Simulation summary

crystal, symmetry, theory, formation energy [eV atom⁻¹]
Mo4SnGeC2, P-6m2, LDA, -0.13